Calculated properties

compound  symmetry  case  theory  net spin on all the B atoms [electrons]  net spin on all the Hf atoms [electrons]  net spin on all the O atoms [electrons]  net spin on all the Si atoms [electrons]
HfSiO₄  I4₁/amd, #141  pair made of a B-for-Si substitution and a Si-on-Hf antisite defect, q = -2, S = 1/2, approximate Cs symmetry  PBEsol on HSE06 geometries  0.00  0.02  0.38  0.60